[r²SCAN] cubic BAs, Ir_{B}: closest iridium–arsenic distance, charge state 0 = 2.25 Å, displacement of Ir from the lattice site in charge state 0 = 0.26 Å, closest iridium–arsenic distance, charge state -1 = 2.25 Å, displacement of Ir from the lattice site in charge state -1 = 0.26 Å